Computed values

Ba3SiS5 [Pnma, orthorhombic] / HSE06 / calculated direct band gap: 3.82 eV / calculated band gap with SOC: 3.80 eV
Rb2MoIBr5 [I4mm, tetragonal] / r2SCAN+U+rVV10 / calculated direct band gap: 0.59 eV / calculated band gap with SOC: 0.39 eV